Calculated properties

compound & case & functional & remark & lower-limit uptake-rate ratio of bare germanium to SiO$_2$ at 400 °C (log10 scale) & lower-limit uptake-rate ratio of bare germanium to SiO$_2$ at 500 °C (log10 scale) & lower-limit uptake-rate ratio of bare germanium to SiO$_2$ at 600 °C (log10 scale) & upper bound of log₁₀ of the uptake rate on bare germanium relative to SiO$_2$ at 400 °C & upper bound of log₁₀ of the uptake rate on bare germanium relative to SiO$_2$ at 500 °C & upper bound of log₁₀ of the uptake rate on bare germanium relative to SiO$_2$ at 600 °C \\
\hline
Ge(100) (bare, buckled dimers, p(2×2)) vs. SiO$_2$ (amorphous, 4.1 OH nm⁻²) & initial uptake of SiHCl3 with no inhibitor, precursor at 10 Pa & transition-state theory on optB88-vdW//r2SCAN+rVV10 (no better than guessing on published processes) & r2SCAN+rVV10 missed its lab check on sticking probabilities; first steps on ideal surfaces, not a film's selectivity; one patch of a glass that a learned potential made; the limits are for a further step that takes 1 s or no time; the slab has a lower form; this approach missed its lab check on selectivity & 1.1 & -0.4 & -1.5 & 2.6 & 2.5 & 2.4 \\